Computed values

HfO2:Mg (Pca2₁, 3.12% cation-site substitution, 1.56% of O sites vacant for charge balance), (001) film at 0% biaxial strain, one quasi-random Hf31MgO63 cell, single domain, axis 1 the long one and 3 along the polarization as counted from fluorite; r²SCAN+rVV10 (remark: not checked against measurements); piezoelectric tensor element e33 -1.25 C/m2; piezoelectric tensor element e31 -1.42 C/m2; piezoelectric tensor element e32 -1.39 C/m2; piezoelectric tensor element e15 -0.22 C/m2; piezoelectric tensor element e24 0.61 C/m2
HfO2:Er (Pca2₁, 18.8% cation-site substitution, 4.69% of O sites vacant for charge balance), stress-free, one quasi-random Hf26Er6O61 cell, single domain, axis 1 the long one and 3 along the polarization as counted from fluorite; HSE06 (remark: not checked against measurements; the polar phase is strongly distorted; functionals disagree widely); piezoelectric tensor element e33 -0.01 C/m2
polar orthorhombic (Pca21) ZrO2 with Ti on 12.5% of the cation sites, (001) film at 0% biaxial strain, one quasi-random Zr28Ti4O64 cell, single domain, axis 1 the long one and 3 along the polarization as counted from fluorite; PBEsol (remark: not checked against measurements); piezoelectric tensor element e33 -2.56 C/m2; piezoelectric tensor element e31 -3.83 C/m2; piezoelectric tensor element e32 -3.02 C/m2; piezoelectric tensor element e15 -0.54 C/m2; piezoelectric tensor element e24 0.72 C/m2
HfO2:In (Pca2₁, 6.25% cation-site substitution, 1.56% of O sites vacant for charge balance), (111) film at 0% biaxial strain, one quasi-random Hf30In2O63 cell, single domain, axis 1 the long one and 3 along the polarization as counted from fluorite; r²SCAN (remark: not checked against measurements); piezoelectric tensor element e33 -1.13 C/m2; piezoelectric tensor element e31 -1.68 C/m2; piezoelectric tensor element e32 -1.25 C/m2; piezoelectric tensor element e15 -0.21 C/m2; piezoelectric tensor element e24 0.58 C/m2
wurtzite AlN with Mg on 16.7% of the cation sites and Zr on 16.7% of the cation sites, (0001) film at 0% biaxial strain, one quasi-random Al32Mg8Zr8N48 cell, single domain; r²SCAN (remark: not checked against measurements); piezoelectric tensor element e33 2.29 C/m2; piezoelectric tensor element e31 -0.67 C/m2; piezoelectric tensor element e15 -0.29 C/m2; e31,f -1.83 C/m2
Sc- and F-doped o-HfO2 (Pca2₁), Sc on 6.25% of cation sites and F on 3.12% of anion sites, stress-free, one quasi-random Hf30Sc2O62F2 cell, single domain, axis 1 the long one and 3 along the polarization as counted from fluorite; PBEsol (remark: not checked against measurements); piezoelectric tensor element e33 -1.25 C/m2; piezoelectric tensor element e31 -1.53 C/m2; piezoelectric tensor element e32 -1.39 C/m2; piezoelectric tensor element e15 -0.25 C/m2; piezoelectric tensor element e24 0.61 C/m2
Hf0.5Zr0.5O2:Ga (Pca2₁, 6.25% cation-site substitution, 1.56% of O sites vacant for charge balance), (111) film at +1% biaxial strain, one quasi-random Hf15Zr15Ga2O63 cell, single domain, axis 1 the long one and 3 along the polarization as counted from fluorite; r²SCAN (remark: not checked against measurements); piezoelectric tensor element e33 -1.18 C/m2; piezoelectric tensor element e31 -2.34 C/m2; piezoelectric tensor element e32 -1.67 C/m2; piezoelectric tensor element e15 -0.40 C/m2; piezoelectric tensor element e24 0.82 C/m2
polar orthorhombic (Pca21) ZrO2 with Y on 6.25% of the cation sites and Ta on 6.25% of the cation sites, (001) film at +2% biaxial strain, one quasi-random Zr28Y2Ta2O64 cell, single domain, axis 1 the long one and 3 along the polarization as counted from fluorite; PBEsol (remark: not checked against measurements); piezoelectric tensor element e33 -2.25 C/m2; piezoelectric tensor element e31 -3.11 C/m2; piezoelectric tensor element e32 -2.17 C/m2; piezoelectric tensor element e15 -0.59 C/m2; piezoelectric tensor element e24 0.60 C/m2
anion-substituted WZ ZnO ([Se] = 2.08% of anions), stress-free, Zn48O47Se cell, single domain; PBEsol (remark: not checked against measurements; the gap is narrow, which makes responses unsure); piezoelectric tensor element e33 1.23 C/m2; piezoelectric tensor element e31 -0.63 C/m2; piezoelectric tensor element e15 -0.49 C/m2; e31,f -1.25 C/m2
w-AlN:Lu with Lu at 16.7% of cation sites, (0001) film at 0% biaxial strain, one quasi-random Al40Lu8N48 cell, single domain; r²SCAN (remark: not checked against measurements); piezoelectric tensor element e33 1.80 C/m2; piezoelectric tensor element e31 -0.67 C/m2; piezoelectric tensor element e15 -0.30 C/m2; e31,f -1.41 C/m2
HfO2:Pb (Pca2₁, 3.12% cation-site substitution, 1.56% of O sites vacant for charge balance), stress-free, one quasi-random Hf31PbO63 cell, single domain, axis 1 the long one and 3 along the polarization as counted from fluorite; LDA (remark: not checked against measurements); piezoelectric tensor element e33 -1.43 C/m2; piezoelectric tensor element e31 -1.29 C/m2; piezoelectric tensor element e32 -1.49 C/m2; piezoelectric tensor element e15 -0.16 C/m2; piezoelectric tensor element e24 0.68 C/m2
w-Al0.67Sc0.33N:Gd with Gd at 16.7% of cation sites, stress-free, one quasi-random Al24Sc16Gd8N48 cell, single domain; HSE06 (remark: not checked against measurements); piezoelectric tensor element e33 2.69 C/m2; piezoelectric tensor element e31 -0.76 C/m2; piezoelectric tensor element e15 -0.25 C/m2; e31,f -2.69 C/m2